Computed values

formula & symmetry & system & measured & theory & remark & theoretical E$_{gap}$ [eV] \\
\hline
monoclinic Hg$_{8}$S$_{6}$TeSe & Pm & - & - & SOGGA & - & 0.00 \\
trigonal Ca$_{2}$MgS$_{3}$ & P-3m1 & - & - & AM05 & - & 2.44 \\
orthorhombic CdZnSeTe & I2$_{1}$2$_{1}$2$_{1}$ & at 2 GPa & - & PBEsol+D3(BJ) & - & 0.64 \\
tetragonal Cs$_{2}$SeI$_{4}$ & I4/mmm & -3% biaxial strain in the (001) plane & - & DFT-HSE06 & - & 2.26 \\
trigonal InGa$_{2}$AlAs$_{4}$ & P3m1 & - & - & r2SCAN+D3(BJ) & - & 0.78 \\
orthorhombic WIn$_{2}$SbO$_{8}$ & Cmmm & - & - & DFT (LDA) & - & 0.00 \\
Hg4SnGe3S4 & P3m1 & on the lattice of Hg4SnPb3S4 & - & DFT-r2SCAN & - & 1.17 \\
monoclinic Hg$_{3}$BiClI$_{2}$ & Pm & - & - & r2SCAN+SOC & doubtful: so small a gap may close between the k-points & 0.08 \\
Hf2Au2InGa & P-4m2 & - & - & DFT (LDA) & - & 0.47 \\
tetragonal YVO$_{4}$ & I4$_{1}$/amd & - & band gap 3.8 eV & DFT-HSE06 & - & 4.49 \\
tetragonal Rb$_{2}$NbSeCl$_{5}$ & I4mm & - & - & PBEsol+DMFT & - & 1.52 \\
KRb2P & Fm-3m & - & - & DFT-HSE06 & - & 1.06 \\